- wurtzite GaN [P63mc], Be on Ga's site next to Mn on Ga's site, charge +1, spin 1, about Cs symmetry, nucleus: Ga with 4 N at 1.93 to 2.02 Å, 3.2 Å from the atom with the most spin, mean of 2 alike: PBEsol on HSE06 geometries (remark: the isotropic part lacks core polarization) isotropic ⁶⁹Ga hyperfine coupling a 28.8 MHz, axial ⁶⁹Ga hyperfine coupling b (A∥ = a + 2b) 2.15 MHz